First-principles data

| Crystal | Case | Functional | Remark | Tantalum-chlorine distance in the activated complex (bond being broken) [Å] | Bader charge on the adsorbate in the transition state (net) [e] | ZPE correction to the forward barrier [eV] |
|---|---|---|---|---|---|---|
| Ta(CH3)3Cl2* → Ta(CH3)3Cl* + Cl* on the Si-terminated TaSi2(10-12) surface with 6.5 CH3/nm² preadsorbed | 1.53 nm² cell | rev-vdW-DF2 | the saddle has no imaginary mode on a rigid slab; the surface itself rearranges; the layer rearranges into a higher form than its reference, and a lower one may exist | 3.50 | -1.45 | 0.09 |